First-principles data

* Ti₂MoGa₂ (101) surface (space group No. 127), 12.1 Å film: HSE12s calculated bandgap energy 0.0 eV
* Zr2CoNi (space group P21/m): PBEsol Debye temperature from elastic constants 291.0 K
* BaSiGe (space group No. 198): LDA calculated bandgap energy 0.0 eV
* Zr₆IrSb₂ (space group No. 189): HSE06 enthalpy of formation -0.8 eV per atom
* Co₃NiSiGe (100) surface (space group No. 31), 5.5 Å film: SOGGA electron work function 4.9 eV
* MoCu (space group No. 123), niobium-on-molybdenum substitution, 1 in 16: mBEEF average DOS within approximately ±0.4 eV of the Fermi level 0.685 states/eV per atom
* CoCu₂Al₄, thin film exposing the (100) face, about 12 Å thick (on the ordered crystal's own axes), with Sn for the outermost Al: PBEsol electron work function 4.2 eV
* Hf8In3GaC4 (space group Imm2): PET-OMat-S (machine-learned potential) compression modulus 130 GPa